Sr-Zn compound SrZn5 in #191, K on the Sr site, 1 of 6 replaced / SOGGA (remark: doubtful: it includes the strain energy of another functional's geometry) / substitution energy 1.8 eV
potassium hexachloroniobate(IV) (K2NbCl6) in #128, I on the Cl site (1-fold site), 1 of 24 replaced / r2SCAN+SOC / substitution energy 1.1 eV
Sn2GeSi5 in #156, Sb on the Ge site (site 2 of 2), 1 of 6 replaced / hybrid DFT (HSE06) (remark: doubtful: it includes the strain energy of another functional's geometry) / substitution energy 0.8 eV
scandium hafnium nitride (ScHf5N6) in #12, C on the N site (site 1 of 2), 1 of 18 replaced / DFT (r2SCAN) (remark: doubtful) / substitution energy 1.1 eV
wolframite InTaO4 in P2/c, Hg substituting for In, 1 in 8 / hybrid DFT (HSE06) / substitution energy 5.6 eV
Sc-Hf-Cu compound ScHf2Cu9 in #12, Pd on the Cu site (site 3 of 3), 1 of 27 replaced / PET-MAD-S 1.6 (machine-learned potential) / substitution energy -0.8 eV
FrKCl2 in R-3m, Ba substituting for K, 1 in 7 / AM05 (remark: doubtful: it includes the strain energy of another functional's geometry) / substitution energy 0.4 eV
copper cobalt gallium oxide (CuCoGaO4) in #74, Ni on the Co site, 1 of 4 replaced / DFT (LDA) (remark: not the ground state; doubtful: it includes the strain energy of another functional's geometry) / substitution energy 0.6 eV
chalcopyrite silver indium selenide, Re on the Ag site, 1 of 10 replaced / vdW-DF2 (remark: doubtful: it includes the strain energy of another functional's geometry) / substitution energy 3.0 eV
paolovite (Pd2Sn), In on the Sn site, 1 of 8 replaced / DFT (r2SCAN) / substitution energy -0.2 eV
Co-Ni-Al compound CoNi2Al4 in #166, Au on the Ni site, 1 of 8 replaced / DFT (r2SCAN) / substitution energy 0.8 eV
Mg-Ag-Sn compound MgAg2Sn in #123, Pb on the Sn site, 1 of 8 replaced / MACE-MPA-0 (machine-learned potential) / substitution energy 0.3 eV